First-principles data

Task: estimate the ωB97X-D3(BJ) result for gaseous HfCl4(C2H4) (name: tetrachloro(ethylene)hafnium).
Answer: shortest Hf–Cl bond length (central atom to ligand) 2.317 Å, maximum Hf–Cl distance (central atom to ligand) 2.337 Å, Hf(center)–C(ligand) distance 3.015 Å, smallest C2H4-Hf-Cl angle 77 degrees, largest C2H4-Hf-Cl angle 176 degrees and smallest ∠(Cl–Hf–Cl) 99 degrees

Task: estimate the r2SCAN result for a Zn atom (bonded to 4 O; 3.62 Å from the defect) (the higher in shift of 2 such) at interstitial H (charge +1; as a hydroxyl; nearest metals Zn at 2.2 Å, Zn at 2.4 Å, Zn at 2.4 Å, Ga at 2.6 Å and Zn at 2.8 Å) in amorphous 1:3:6 indium-gallium-zinc oxide (remark: not checked against measurements; a learned potential made the glass; includes a lasting rearrangement of the glass; without the cell's charged background, about 0.2 eV higher per unit of positive charge; with the core hole its sign may differ).
Answer: initial-state Zn 1s binding energy relative to the average for zinc in the defect-free film 0.71 eV and Zn 1s binding energy shift without final-state effects, relative to the same atom in the absence of the defect -0.04 eV

Task: estimate the HSE06 ΔSCF on r2SCAN geometries result for germanium on a lattice site in c-Si (charge 0, atom: Si with 3 Si at 2.35 Å and 1 Ge at 2.40 Å, 2.4 Å from the defect) (remark: such values missed their lab check; one k-point can split like atoms by about 0.3 eV; the frozen core may make Si's shifts 10 to 20% too large).
Answer: Si 2p binding energy shift with respect to the pristine bulk 0.01 eV

Task: estimate the RPBE//rev-vdW-DF2 result for the reaction CH3C(C)CH* → CH3C(C)C* + H* on Rh(111) (remark: not checked against measurements).
Answer: ΔE_rxn (species adsorbed separately) 0.26 eV

Q: What does r2SCAN + a Boltzmann size-effect model give for hexagonal WRh3 (space group No. 194) ((11-20) surface orientation, in-plane transport direction orthogonal to [0001], no grain boundaries, purely diffuse surface scattering) (remark: not checked against measurements; its bulk resistivity comes from a calculation that missed its lab check)?
A: The thin-film resistivity at 295 K and 5 nm thickness is 35.6 μΩ cm, the thin-film resistivity at 295 K and 10 nm thickness is 29.6 μΩ cm and the thin-film resistivity at 295 K and 20 nm thickness is 26.2 μΩ cm.

Task: estimate the r2SCAN result for orthorhombic Rb5Cd2Tl11 (space group No. 38) (structure optimized with r2SCAN, axes chosen so that b > c > a).
Answer: product of bulk resistivity and electron mean free path for current along a, with constant mean free path 23.0 ×10⁻¹⁶ Ω m², (ρ₀λ)_b, constant mean free path 266 ×10⁻¹⁶ Ω m², ρ₀λ product along c (constant mean free path approximation) 544 ×10⁻¹⁶ Ω m² and ρλ (constant λ, from direction-averaged σ) 61.1 ×10⁻¹⁶ Ω m²

Q: What does r2SCAN-D4//ωB97X-D3(BJ) give for gaseous CaBr (name: calcium monobromide) (remark: not checked against measurements)?
A: The vertical IE is 5.93 eV, the adiabatic ionisation potential (AIP) is 5.88 eV, the EA_v is 1.02 eV, the electron affinity E(optimized neutral) − E(optimized anion) is 1.08 eV and the vertical detachment energy of the anion is 1.10 eV.

Task: estimate the vdW-DF2 result for iPrOH adsorbed on bare Ti(0001) (coverage 0.84 per nm², reacted: split into C3H7O (on Ti) and H (on Ti), 1 O-H bond opened) (remark: the same calculation in r2SCAN+rVV10 missed its lab check; other products may be lower).
Answer: energy of reactive adsorption from the gas phase, negative for exothermic adsorption -3.59 eV